DFT results

Formula	Space group	Theory	ρ_calc [g/cm^3]	Energy relative to competing phases [meV per atom]	E_coh per atom [eV per atom]
LiCoMnO4	No. 74	r²SCAN	4.76	-36	4.91